First-principles data

Task: estimate the HSE03 result for the AlGa2Ta(100) surface in I4/mmm (11.4 Å film).
Answer: density of states within about 0.2 eV of the Fermi level 0.307 states/eV per atom

Q: What does r2SCAN give for the AgAuZr4(110) surface in P4/mmm (9.2 Å film)?
A: The density of states within about 0.2 eV of the Fermi level is 1.343 states/eV per atom.

Q: What does r2SCAN+SOC give for MoNb4W5 in P4/mmm?
A: The density of states within about 0.2 eV of the Fermi level is 0.485 states/eV per atom.

Task: estimate the r2SCAN result for a (11-20) slab of Ag2Ca2Ge2La (about 11 Å thick (on the ordered crystal's own axes), with Au for the outermost Ag).
Answer: density of states within about 0.2 eV of the Fermi level 0.467 states/eV per atom

Q: What does r2SCAN give for the GaNbPd(110) surface in I4mm (6.1 Å film)?
A: The density of states within about 0.2 eV of the Fermi level is 0.521 states/eV per atom.

Q: What does r2SCAN give for the BiCuSr(11-20) surface in P-6m2 (13.6 Å film)?
A: The density of states within about 0.2 eV of the Fermi level is 0.139 states/eV per atom.

Task: estimate the PBEsol result for the Br6Tl2W(101) surface in I4/m (17.6 Å film).
Answer: density of states within about 0.2 eV of the Fermi level 1.108 states/eV per atom

Task: estimate the PBEsol result for the Ag2Au6Mn(100) surface in C2/m (8.6 Å film).
Answer: density of states within about 0.2 eV of the Fermi level 0.350 states/eV per atom and largest spin moment on one atom 4.136 μB

Task: estimate the HSE06 result for the (100) surface of Hf3Si2 in P4/mbm (7.0 Å film).
Answer: density of states within about 0.2 eV of the Fermi level 0.825 states/eV per atom

Q: What does vdW-DF3-opt1 give for LaYAl2 in P4/mmm?
A: The density of states within about 0.2 eV of the Fermi level is 0.448 states/eV per atom and the mean Fermi velocity is 4.544 10⁵ m/s.

Task: estimate the r2SCAN result for the AgAu8Pd2(110) surface in C2/m (7.8 Å film).
Answer: density of states within about 0.2 eV of the Fermi level 0.271 states/eV per atom

Q: What does r2SCAN give for the AsC2GeZr4(11-20) surface in P-6m2 (6.7 Å film)?
A: The density of states within about 0.2 eV of the Fermi level is 0.518 states/eV per atom.

Task: estimate the PBEsol result for the Al2CoSi2(010) surface in C2/m (7.3 Å film).
Answer: density of states within about 0.2 eV of the Fermi level 0.327 states/eV per atom

Q: What does r2SCAN+rVV10 give for the Co3Ni3Pt(0001) surface in P63/m (10.2 Å film)?
A: The density of states within about 0.2 eV of the Fermi level is 0.988 states/eV per atom, the spin polarisation near the Fermi level is -67.35 % and the largest spin moment on one atom is 2.123 μB.

Task: estimate the v2-sregTM result for MoV5 in C2/m.
Answer: density of states within about 0.2 eV of the Fermi level 1.434 states/eV per atom

Q: What does r2SCAN give for a (10-11) film of Au4InGa2 (about 11 Å thick (on the ordered crystal's own axes), with Si for the outermost Ga)?
A: The density of states within about 0.2 eV of the Fermi level is 0.339 states/eV per atom.

Task: estimate the HSE06 result for the (110) surface of Mg5Rh4Pt in P4/mmm (8.7 Å film).
Answer: density of states within about 0.2 eV of the Fermi level 0.376 states/eV per atom

Task: estimate the PBEsol result for the AuIn3Zr4(110) surface in P4/mmm (6.6 Å film) (remark: doubtful).
Answer: density of states within about 0.2 eV of the Fermi level 1.010 states/eV per atom

Q: What does vdW-DF-cx give for the AgS6V3(11-20) surface in R-3 (10.9 Å film) (remark: doubtful: the cells may differ in a second way, such as a distortion that only some of them made, so their differences needn't come from the stated change)?
A: The density of states within about 0.2 eV of the Fermi level is 0.434 states/eV per atom.

Q: What does PBEsol give for the (100) surface of Hf2MoSi2 in P4/mbm (6.6 Å film)?
A: The density of states within about 0.2 eV of the Fermi level is 0.907 states/eV per atom.

Q: What does PBEsol give for a (110) slab of AgCuLa (about 8 Å thick (on the ordered crystal's own axes), with Sc for the outermost La)?
A: The density of states within about 0.2 eV of the Fermi level is 0.808 states/eV per atom.

Q: What does HISS give for the Co3GeTi2(10-10) surface in P63/mmc (8.3 Å film)?
A: The density of states within about 0.2 eV of the Fermi level is 0.596 states/eV per atom.

Task: estimate the PBEsol result for the (001) surface of Nb4InTe4Se4 in F-43m (11.0 Å film).
Answer: density of states within about 0.2 eV of the Fermi level 0.399 states/eV per atom

Q: What does HSE06 give for the Fe4Hf5Ta(110) surface in P4/mmm (8.8 Å film)?
A: The density of states within about 0.2 eV of the Fermi level is 0.528 states/eV per atom.

Task: estimate the PBEsol result for the Co3Mn(100) surface in I4/mmm (5.2 Å film).
Answer: density of states within about 0.2 eV of the Fermi level 1.705 states/eV per atom, spin polarisation near the Fermi level -40.26 % and largest spin moment on one atom 3.469 μB

Task: estimate the HSE06 result for the Fe8Si(100) surface in I4/mmm (10.9 Å film).
Answer: density of states within about 0.2 eV of the Fermi level 0.365 states/eV per atom, spin polarisation near the Fermi level -42.91 % and largest spin moment on one atom 3.299 μB

Task: estimate the PBEsol result for the (110) surface of Au8Ag3Ga2 in Cmmm (20.9 Å film).
Answer: density of states within about 0.2 eV of the Fermi level 0.258 states/eV per atom

Task: estimate the r2SCAN result for the Ta(0001) surface in P63/mmc (9.3 Å film).
Answer: density of states within about 0.2 eV of the Fermi level 1.165 states/eV per atom

Q: What does r2SCAN give for the Al5Sc2Zr(100) surface in I4/mmm (10.2 Å film)?
A: The density of states within about 0.2 eV of the Fermi level is 0.482 states/eV per atom.

Task: estimate the PBEsol result for a (11-20) slab of KTl (about 11 Å thick, with Ga for the outermost Tl).
Answer: density of states within about 0.2 eV of the Fermi level 0.543 states/eV per atom

Q: What does PBEsol give for a (111) slab of Al3Ti (about 9 Å thick, with Rh for the outermost Al)?
A: The density of states within about 0.2 eV of the Fermi level is 0.785 states/eV per atom.

Q: What does PBEsol give for a (100) slab of AgMgSr (about 9 Å thick (on the ordered crystal's own axes), with Cu for the outermost Ag)?
A: The density of states within about 0.2 eV of the Fermi level is 0.577 states/eV per atom.